Computed values

We ran rSCAN on intermetallic TiIrCo₂ (P4/mmm) (+0.5% biaxial strain in the (110) plane) and found that its density of states within about 0.2 eV of the Fermi level is 0.975 states/eV per atom and its mean Fermi velocity is 3.171 10⁵ m/s. When Co₄GeSi (Pmc2₁) (spins ferromagnetic) is calculated with GGA-PBEsol, the formation energy is -0.36 eV per atom. We ran LDA (VWN) on intermetallic FePt₂Ni₉ (P4/mmm) and found that its magnetic moment is 0.74 μB per atom. When Zn3SeTe2 (Cmc21) (+4.5% biaxial strain in the (001) plane) is calculated with GGA-PBE (remark: doubtful), the energy relative to the unstrained cell is 30.24 meV/atom. We ran GGA-PBE on CSi₃O₈ (Cmmm) and found that its hole mass (harmonic mean over directions) is 1.382 m_e. When Ba₃SeTe₂ (P6̄m2) is calculated with GGA-PBEsol, the formation energy is -1.81 eV per atom. When RbAgGeF₆ (P3m1) (-0.8% uniaxial strain along [0001]) is calculated with GGA-PBE, the lattice constant a is 5.776 Å, the lattice constant c is 5.310 Å, the density is 4.113 g/cm³, the mean distance to the nearest neighbour is 2.030 Å, the shortest distance from Ge to its first shell of neighbours is 1.831 Å and the longest distance from Ge to its first shell of neighbours is 1.845 Å. We ran PW91 on tantalum aluminum carbide (Ta₃Al₃C₅) (P6₃/mmc) (remark: doubtful: it includes the strain energy of another functional's geometry) and found that its formation energy is -0.35 eV per atom.